DFT results

## zinc blende Ga0.75Sc0.25N with La on 2.08% of the cation sites, stress-free, one quasi-random Ga35Sc12LaN48 cell
r2SCAN meta-GGA results
remark: not checked against measurements
unit-cell parameter a: 4.615 angstrom

## polar orthorhombic (Pca21) Hf0.5Zr0.5O2 with Y on 6.25% of the cation sites, Gd on 6.25% of the cation sites and compensating vacancies on 3.12% of the O sites, stress-free, one quasi-random Hf14Zr14Y2Gd2O62 cell
r2SCAN meta-GGA results
remark: not checked against measurements
unit-cell parameter a: 5.281 angstrom
b-axis lattice constant: 5.093 angstrom
lattice constant c: 5.145 angstrom